Simulation summary

Compound; System; Functional; Remark; Result
Pd(100) with one Pd atom 3.9 Å below the surface replaced by Mo; -; rev-vdW-DF2; -; "height of the molybdenum atom over the uppermost atoms of the pristine surface -3.87 Å; Mo off-centering distance 0.01 Å; minimum Mo–Pd interatomic distance 2.71 Å; atoms-in-molecules (AIM) charge of molybdenum 1.07 e; maximum displacement of the host atoms 0.05 Å"
ClF₃ adsorbed on α-cristobalite SiO₂(101) with 2.4 × 10¹⁴ OSiMe3 and 2.4 × 10¹⁴ OH per cm²; coverage 0.61 per nm², reacted: split into CH3Cl (with CH3 from the surface, unbound), CH3F (with CH3 from the surface, unbound) and 2 × F (on Si), 3 Cl-F bonds opened; HSE06-D3//r2SCAN+rVV10; "not checked against measurements; one of several forms of this termination; other products may be lower"; reactive chemisorption energy, gas-phase reference (negative = exothermic) -9.32 eV